γ-Mg2O4Si, Mn incorporated on the Si sublattice, substitution level 1/8
functional: AM05+U
net spin magnetic moment per cell: 3.002 μB
maximum site-projected spin moment: 3.164 μB

InAlPSb (Pmm2), neutral P-on-In antisite (site 2 of 3), 24-atom cell
functional: DFT (PBEsol)
remark: doubtful
net spin magnetic moment per cell: 0.140 μB
maximum site-projected spin moment: 0.017 μB

SrGe2O5 (C2/c), In substituting for Ge (6-fold site), 1 in 8
functional: vdW-DF2
net spin magnetic moment per cell: 1 μB
maximum site-projected spin moment: 0.219 μB

B1 PbS, neutral native Pb interstitial, supercell of 32 atoms
functional: DFT (PBEsol)
net spin magnetic moment per cell: 0.022 μB
maximum site-projected spin moment: 0.002 μB

monoclinic Al4O8Ti (C2/m, No. 12), Ge incorporated on the Al sublattice (4-fold site), substitution level 1/12
functional: r2SCAN+rVV10
net spin magnetic moment per cell: 1 μB
maximum site-projected spin moment: 0.387 μB

tetragonal ClO3ScSr2 (P4/nmm, No. 129), neutral Cl-site vacancy, supercell of 28 atoms
functional: r2SCAN meta-GGA
net spin magnetic moment per cell: 1.001 μB
maximum site-projected spin moment: 0.041 μB

monoclinic CuMg5O6 (C2/m, No. 12), Ag incorporated on the Cu sublattice, substitution level 1/4
functional: MVS
remark: doubtful: a missing or small moment may come from starting with too little spin, or none
net spin magnetic moment per cell: 2 μB

La2GaN3 (C2/c), Zn substituting for Ga, 1 in 4
functional: r2SCAN+D3(BJ)-ATM
net spin magnetic moment per cell: 0.994 μB
maximum site-projected spin moment: 0.260 μB

orthorhombic Ba2CuF6 (Cmce, No. 64), neutral F-site vacancy (12-fold site), supercell of 36 atoms
functional: r2SCAN+D3(BJ)-ATM
net spin magnetic moment per cell: 3 μB
maximum site-projected spin moment: 0.633 μB

3R-AlCuO2, Ti incorporated on the Cu sublattice, substitution level 1/13
functional: TASK
net spin magnetic moment per cell: 3 μB
maximum site-projected spin moment: 1.452 μB

half-Heusler CoGeNb, W incorporated on the Nb sublattice, substitution level 1/8
functional: WC
remark: doubtful
net spin magnetic moment per cell: 0.000 μB
maximum site-projected spin moment: 0.000 μB

chalcopyrite CdGeAs2 (I-42d), Zr substituting for Cd, 1 in 8
functional: DFT-LDA
remark: doubtful: the moment doesn't fit the electron count, so bands are partly filled on this k-mesh
net spin magnetic moment per cell: 0.584 μB
maximum site-projected spin moment: 0.170 μB

CaIrO3-type MgO3Si, Rh incorporated on the Mg sublattice, substitution level 1/12
functional: r2SCAN+rVV10
net spin magnetic moment per cell: 1 μB
maximum site-projected spin moment: 0.704 μB

rhombohedral CaITeTl (R3m, No. 160), neutral native I interstitial, supercell of 28 atoms
functional: DFT-LDA
remark: doubtful
net spin magnetic moment per cell: 0.176 μB
maximum site-projected spin moment: 0.031 μB

rhombohedral Mn3O6W (R-3, No. 148), neutral W-site vacancy (site 2 of 2), supercell of 40 atoms
functional: PBEsol+U
remark: not the ground state
net spin magnetic moment per cell: 54 μB
maximum site-projected spin moment: 4.531 μB

tetragonal O4SnSr2 (P42/ncm, No. 138), Si incorporated on the O sublattice (site 1 of 3), substitution level 1/16
functional: r2SCAN meta-GGA
remark: doubtful: the moment doesn't fit the electron count, so bands are partly filled on this k-mesh
net spin magnetic moment per cell: 1.375 μB
maximum site-projected spin moment: 0.115 μB

trigonal GaIn5Se5Te (P3m1, No. 156), Ge incorporated on the Ga sublattice, substitution level 1/4
functional: HISS
remark: doubtful
net spin magnetic moment per cell: 0.500 μB
maximum site-projected spin moment: 0.092 μB

tetragonal BaCu4O4 (P4/nbm, No. 125), La incorporated on the Ba sublattice, substitution level 1/4
functional: HSE06 hybrid DFT
net spin magnetic moment per cell: 7 μB
maximum site-projected spin moment: 0.455 μB

K2NiF4-type O4Sr2V, Mo incorporated on the vanadium sublattice, substitution level 1/5
functional: HISS
net spin magnetic moment per cell: 6 μB
maximum site-projected spin moment: 1.064 μB

monoclinic As6GaIn6N (Cm, No. 8), neutral In antisite on the As site (site 3 of 6), supercell of 42 atoms
functional: r2SCAN meta-GGA
remark: doubtful
net spin magnetic moment per cell: 0.444 μB
maximum site-projected spin moment: 0.058 μB

monoclinic Fe2K2O5Rb4 (Cm, No. 8), In incorporated on the Fe sublattice (site 1 of 2), substitution level 1/4
functional: r2SCAN+rVV10
net spin magnetic moment per cell: 5 μB
maximum site-projected spin moment: 3.482 μB

orthorhombic Al2Ga3N5 (Imm2, No. 44), Pb incorporated on the Ga sublattice (site 1 of 2), substitution level 1/15
functional: r2SCAN+rVV10
net spin magnetic moment per cell: 1 μB
maximum site-projected spin moment: 0.191 μB

orthorhombic Mg2O4SnZn (Pmm2, No. 25), Au incorporated on the Zn sublattice, substitution level 1/4
functional: mBEEF
net spin magnetic moment per cell: 1 μB
maximum site-projected spin moment: 0.249 μB

tetragonal CrF6Li2 (P42/mnm, No. 136), neutral Li-site vacancy, supercell of 36 atoms
functional: DFT (PBEsol)
net spin magnetic moment per cell: 7 μB
maximum site-projected spin moment: 1.671 μB

w-InN, Li incorporated on the In sublattice, substitution level 1/18
functional: r2SCAN meta-GGA
remark: doubtful: the moment doesn't fit the electron count, so bands are partly filled on this k-mesh
net spin magnetic moment per cell: 1.78 μB
maximum site-projected spin moment: 0.287 μB

orthorhombic K2P3 (Fddd, No. 70), neutral K-site vacancy (8-fold site), supercell of 40 atoms
functional: DFT (PBEsol)
remark: doubtful: the moment doesn't fit the electron count, so bands are partly filled on this k-mesh
net spin magnetic moment per cell: 0.692 μB
maximum site-projected spin moment: 0.042 μB

rhombohedral As2Cu3K2Rb (R-3m, No. 166), Ge incorporated on the As sublattice, substitution level 1/8
functional: revM11
net spin magnetic moment per cell: 1 μB
maximum site-projected spin moment: 0.251 μB

low-pressure BMg3N3, Au incorporated on the B sublattice, substitution level 1/6
functional: PBEsol+SOC
net spin magnetic moment per cell: 1.997 μB
maximum site-projected spin moment: 0.347 μB
maximum absolute local orbital moment: 0.067 μB

cubic C3Sc4 (I-43d, No. 220), As incorporated on the C sublattice, substitution level 1/12
functional: HSE06 hybrid DFT
remark: doubtful
net spin magnetic moment per cell: 0.000 μB
maximum site-projected spin moment: 0.000 μB

Sr2HfPbO6 (P21/c), N substituting for O (site 2 of 3), 1 in 24
functional: r2SCAN meta-GGA
net spin magnetic moment per cell: 1 μB
maximum site-projected spin moment: 0.744 μB

orthorhombic CoRh2W (Ama2, No. 40), neutral W antisite on the Co site, supercell of 32 atoms
functional: DFT (PBEsol)
remark: doubtful
net spin magnetic moment per cell: 2.273 μB

Rb2AsP2 (Fmmm), Se substituting for As, 1 in 6
functional: r2SCAN+rVV10
net spin magnetic moment per cell: 1 μB
maximum site-projected spin moment: 0.100 μB